crystal	system	functional	substitution energy [eV]
CsCl-type AlSc	gold replacing aluminum (Au_Al), 1 of 16 replaced	DFT-PBE	-0.48